Compound; Symmetry; System; Functional; Remark; ⁶⁷Zn Fermi contact parameter a [MHz]; ⁶⁷Zn anisotropic hyperfine constant b (A∥ = a + 2b) [MHz]
wurtzite ZnO; P63mc; Pt on Zn's site, charge +2, spin 1, about C3v symmetry, nucleus: Zn with 4 O at 1.94 to 2.02 Å, 3.36 Å from the atom with the most spin, mean of 6 alike; hybrid DFT (HSE06); "the ground state is unsure; the isotropic part lacks core polarization"; -1.25; 0.62
InGaZnO4; P2/m; Ga on Zn's site next to N on O's site, Ga and Zn ordered in rows, charge +1, spin 1/2, on the O site with 2 Ga and 2 Zn at a mean 2.03 Å, about Cs symmetry, nucleus: Zn with 4 O at 1.93 to 2.02 Å, 2.55 Å from the atom with the most spin; PBEsol on HSE06 geometries; the isotropic part lacks core polarization; -13.1; 3.28